Simulation summary

Sr2Pd3InSn4 [No. 115], neutral Sn interstitial, supercell size: 30 atoms, reference: pure elements; TM (remark: doubtful: it includes the strain energy of another functional's geometry); formation energy: 0.6 eV
Rh2CuAl8 [No. 12], neutral antisite Cu on the Rh sublattice, supercell size: 33 atoms, reference: pure elements; vdW-DF2 (remark: doubtful: it includes the strain energy of another functional's geometry); formation energy: 1.9 eV
1T-PtSe2 [P-3m1], neutral Pt vacancy, 27-atom cell, Pt-rich; rev-vdW-DF2 (remark: doubtful: the cell, or its vacuum, may be too small for this result); formation energy: 2.1 eV
Nb6WAl [No. 200], neutral antisite Nb on the W sublattice, supercell size: 32 atoms, reference: pure elements; DFT-r2SCAN; formation energy: 0.1 eV
HgCr2O4 [No. 141], neutral missing Hg atom, supercell size: 28 atoms, reference: pure elements; DFT-PBEsol; formation energy: 0.4 eV
TaPt3Se8 [No. 164], neutral missing Pt atom (site 1 of 2), supercell size: 36 atoms, reference: pure elements; rVV10; formation energy: 3.0 eV
Hf2Sn3S4Se6 [No. 156], neutral Sn interstitial, supercell size: 45 atoms, reference: pure elements; vdW-DF-cx (remark: doubtful: it includes the strain energy of another functional's geometry); formation energy: 0.4 eV
aluminate sodalite Cd4Al6O12S, neutral missing O atom, supercell size: 46 atoms, reference: pure elements; DFT-HSE06 (remark: doubtful: it includes the strain energy of another functional's geometry); formation energy: 5.6 eV
NbW3Se6Te2 [P3m1], neutral W-on-Te antisite (site 2 of 2), 36-atom cell, from the pure elements; rev-vdW-DF2 (remark: doubtful: it includes the strain energy of another functional's geometry); formation energy: 3.6 eV
Zr4InC2S [No. 187], neutral missing C atom, supercell size: 32 atoms, reference: pure elements; r²SCAN+SOC (remark: doubtful: it includes the strain energy of another functional's geometry); formation energy: 3.5 eV
Ag3In4Sn [P3m1], neutral N interstitial, 32-atom cell, from the pure elements; SOGGA11 (remark: doubtful: it includes the strain energy of another functional's geometry); formation energy: 2.0 eV
La3Al2I2 [No. 2], neutral antisite Al on the I sublattice (next to 5 La), supercell size: 28 atoms, reference: pure elements; DFT-HSE06 (remark: doubtful: it includes the strain energy of another functional's geometry); formation energy: 3.8 eV
CoNi2 [No. 71], neutral antisite Ni on the Co sublattice, Ni-rich case, periodic cell with 27 atoms; DFT-r2SCAN; formation energy: 0.0 eV
Pb3Cd2S5 [C2/m], neutral S vacancy (site 3 of 3), 30-atom cell, from the pure elements; SevenNet-0 (machine-learned potential); formation energy: 1.2 eV
In2Ga2Al3Sb7 [No. 1], neutral missing In atom (site 1 of 2), supercell size: 28 atoms, reference: pure elements; DFT-HSE06 (remark: doubtful: it includes the strain energy of another functional's geometry); formation energy: 3.3 eV
Ga2Al2N3As [Cm], neutral As-on-Ga antisite (site 3 of 4), 32-atom cell, from the pure elements; r²SCAN+SOC (remark: doubtful: it includes the strain energy of another functional's geometry); formation energy: 2.5 eV